| Compound | Space group | Case | Method | Result |
|---|---|---|---|---|
| ordered In$_{0.5}$Ga$_{0.5}$S | P-3m1, No. 164 | neutral sulfur antisite on the gallium site (SGa), 32-atom supercell at +0.75% equibiaxial strain parallel to (0001), pure elements as reservoirs | PET-OMAD-S+D3(BJ) (machine-learned potential) | defect formation energy 1.81 eV |
| BaCu2As2 | I4/mmm | (101) surface, 7.9 Å film | DFT-PBEsol | average nearest-neighbor distance 2.543 angstrom; geometric slab thickness excluding atomic radii 6.664 angstrom; minimum distance between any two atoms 2.322 angstrom |
| NbSiAs | P4/nmm, No. 129 | germanium atom occupying a silicon lattice site (GeSi), substitution level 1/8 | DFT-r2SCAN | D(E) averaged from about 0.4 eV below to about 0.4 eV above E$_{F}$ 0.226 states/eV per atom |
| TiSiN$_{2}$O | Cc, No. 9 | - | DFT-PBEsol | average volume per atom 14.1 A^3/atom |